Simulation summary

## GaAs(110), clean surface, gain peak (mostly the rock of CH3 bonded to N; the lower in wavenumber of 2 such) in the infrared difference spectrum (after less before, reacting groups only, field normal to the surface, 20 cm-1 line width) of the step SiMe3(NMe2) → SiMe3* + NMe2*, 1.4 nm² cell
r²SCAN+rVV10 results
remark: not checked against measurements; the product may have lower forms
infrared intensity per cell of a single line as high as the gain peak: 1.5 km/mol

## gas-phase ligand-exchange reaction TiBr₄ + Ga(CH₃)₃ → Ti(CH₃)Br₃ + Ga(CH₃)₂Br
r²SCAN-D4//ωB97X-D3(BJ) results
remark: not checked against measurements
enthalpy of the singlet transition state for step 2 of 2 relative to the separated reactants at 298 K: 18.5 kJ mol⁻¹